formula, space group, method, volume [Å³/atom]
NbCaOF5, I4mm, r2SCAN, 18.6